Computed values

formula	symmetry	case	method	remark	formation enthalpy [eV]
Ta3WMo8	P1	neutral V_Ta (site 2 of 3), relative to the pure elements, supercell of 24 atoms	r2SCAN+SOC	doubtful: it includes the strain energy of another functional's geometry	4.4